Computed values

Boron in an interstitial position (Bᵢ) in hcp Co (P6₃/mmc) (in the lowest-energy configuration along its migration path) was studied in GGA-PBEsol, where its on-site magnetic moment of the solute equals 0.0 μB and its difference in total spin moment between the defective and perfect supercells, M(defect) − M(perfect) equals -2.3 μB.